HSE06 predicts that BaMo2O4 (I41/amd, No. 141) has a calculated smallest direct gap of 2.542 eV and a largest on-site spin moment of 2.396 μ_B.

PBEsol predicts that ScIn2AlN4 (I4/mmm, No. 139) has a cell volume per atom of 11.3 Å^3/atom.